Computed values

triclinic Mg4NiO48P16V3 in P-1 was studied in r²SCAN+U, where its bulk modulus B equals 68 GPa.
tetragonal ordered Hg0.5Cd0.5Te in I-42m was studied in r²SCAN+rVV10, where its bulk modulus B equals 18 GPa.